Crystal; Space group; System; Method; Result; observed
A15 V3Au; -; +1.5% biaxial strain in the (111) plane, other dimensions held; HSE06; density of electronic states g(E) within roughly 0.2 eV on either side of the Fermi level 0.610 states/eV per atom; -
In3AlP4; R-3m; -3% uniaxial strain along [0001]; r2SCAN; "density of electronic states g(E) within roughly 0.2 eV on either side of the Fermi level 0.430 states/eV per atom; strain energy 5.236 meV/atom; uniaxial stress (+ tensile, − compressive) -2.660 GPa"; -
Y-Lu-In-Al compound YLuIn2Al4; #123; -; OFR2; density of electronic states g(E) within roughly 0.2 eV on either side of the Fermi level 0.376 states/eV per atom; -
Mg3Ag2P2S; #123; at 4 GPa; PBEsol; density of electronic states g(E) within roughly 0.2 eV on either side of the Fermi level 0.383 states/eV per atom; -
USb; Pm-3m; -; PBEsol+SOC; "density of electronic states g(E) within roughly 0.2 eV on either side of the Fermi level 2.479 states/eV per atom; largest single-site spin moment (m_max) 2.208 μ_B; maximum on-site orbital magnetic moment (absolute value) 2.101 μ_B"; USb (NaCl type, Fm-3m): ordered moment 2.82 μB (for U, extrapolated to 0 K, neutron diffraction)
Pd-Cu-Au compound Pd3Cu3Au2; #65; +1% biaxial strain in the (001) plane; PBEsol; "density of electronic states g(E) within roughly 0.2 eV on either side of the Fermi level 0.462 states/eV per atom; strain energy 1.383 meV/atom; mean in-plane stress (negative in compression) 1.418 GPa"; -
SbB3P3As; #8; on the lattice of AlB3P3As; HLE17; density of electronic states g(E) within roughly 0.2 eV on either side of the Fermi level 0.146 states/eV per atom; -
WC-type niobium nitride; #187; +2.25% shear strain between [1-100] and [0001]; HSE12; density of electronic states g(E) within roughly 0.2 eV on either side of the Fermi level 0.021 states/eV per atom; -